First-principles data

Compound	Space group	System	Functional	Result
Mg1 Pd9 Ta2	P4/mmm	Ta_Pd[0] defect (site 3 of 4), simulation box of 24 atoms	hybrid DFT (HSE06)	electronic DOS in a window of about ±0.4 eV centered on the Fermi energy 0.269 states/eV per atom
Hf4 S1 Se9 Ti1	Cm	free-standing 2D crystal, number of layers: 1	r2SCAN+rVV10	conduction band minimum below the vacuum level 5.4 eV